Computed values

RbK2P [#225]; GGA-PBEsol; mean electron effective mass 0.15 electron masses
FeAlGa [Fdd2]; r²SCAN+rVV10; mean electron effective mass 3.54 electron masses
ZnTiTeO6 [P312]; LDA; mean electron effective mass 0.45 electron masses
LiMgHgAs [#216]; r²SCAN (remark: doubtful); mean electron effective mass 0.09 electron masses
AgBSiO4 [#82]; MS-PBEl; mean electron effective mass 0.50 electron masses
ZnScTlSSe3 [#1]; WC; mean electron effective mass 0.48 electron masses
Rh3P3I5Br [#157]; HSE06+D3(BJ); mean electron effective mass 0.35 electron masses
CsSnH2Br [#8]; PBEsol+D3; mean electron effective mass 0.45 electron masses
RbNaZnSe2 [#119]; GGA-PBEsol; mean electron effective mass 0.17 electron masses
ordered BeSnP1.5Sb0.5 [#5]; LAK; mean electron effective mass 0.35 electron masses
Ba4SbTe2I [#139]; vdW-DF-cx; mean electron effective mass 0.29 electron masses
RbBiSeTe [R3m]; GGA-PBEsol; mean electron effective mass 0.14 electron masses